PbSe, sheet
functional: PBE
electron affinity (EA): 3.2 eV

orthorhombic BaBr2, neutral interstitial barium, 24 atoms/cell
functional: r2SCAN
maximum host-atom displacement: 1.359 Å